First-principles data

With WC, we obtain for ordered Ga0.6Al0.4N in #119 a mean electron effective mass of 0.21 electron masses. With r²SCAN, we obtain for TiBi2S6 in Fdd2 (remark: doubtful) a mean electron effective mass of 0.91 electron masses.